First-principles data

1. Hf3ZrCN3 in P4/mmm: HSE06 hybrid DFT density of states within about 0.2 eV of the Fermi level 0.238 states/eV per atom
2. Ti3WRu4 in No. 47: HSE06 hybrid DFT density of states within about 0.2 eV of the Fermi level 0.466 states/eV per atom
3. VIr3 in Pm-3m: TM density of states within about 0.2 eV of the Fermi level 0.519 states/eV per atom, mean Fermi velocity 4.865 10⁵ m/s
4. BaNbCuAs2 in No. 119: r2SCAN-L density of states within about 0.2 eV of the Fermi level 0.712 states/eV per atom